First-principles data

crystal & space group & theory & heat of formation [eV atom⁻¹] \\
\hline
V4Cu2C & Fd-3m & PBE & -0.11 \\